Calculated properties

When magnesium platinum silver antimonide (MgPt4AgSb) in P4/mmm, tetragonal is calculated with DFT (r2SCAN), the mean density of states in a window of roughly ±0.2 eV centred on E_F is 0.259 states/eV per atom. When the Sc-Cu-Zn compound ScCu4Zn in F-43m, cubic is calculated with DFT (LDA), the mean density of states in a window of roughly ±0.2 eV centred on E_F is 0.508 states/eV per atom.